Calculated properties

DD-RSH-CAM gives La on Mg's site in rutile MgF2 (P42/mnm) (remark: this charge state isn't settled) a shortest La–F separation, defect charge -2 of 2.31 Å, a La displacement from the ideal lattice site, charge state -2 of 0.39 Å, a shortest La–F separation, defect charge -3 of 2.39 Å and a La displacement from the ideal lattice site, charge state -3 of 0.53 Å.